DFT results

We ran DFT-PBEsol on plutonium antimonide (P4/mmm) and found that its heat of formation is -0.75 eV/atom. As measured, PuSb (Fm-3m) has a formation enthalpy of -150 kJ/mol (298 K).